LAK on r²SCAN geometries predicts that the nearest metal to an H on metal at an O vacancy holding one H (charge +1) in amorphous InGaZnO_x (In/Ga/Zn molar ratio 2/1/2) (remark: such values missed their lab check, which had only other elements; a learned potential made the glass; some sites include a lasting rearrangement of the glass) has an absolute value of C_Q(¹¹⁵In), averaged over 4 In-occupied sites of 317 MHz, a lowest absolute value of C_Q(¹¹⁵In) across 4 sites occupied by indium of 221 MHz, a highest absolute value of C_Q(¹¹⁵In) across 4 sites occupied by indium of 422 MHz and a 1σ width of the distribution of indium-115 quadrupolar coupling (C_Q) magnitudes over 4 In sites of 101 MHz.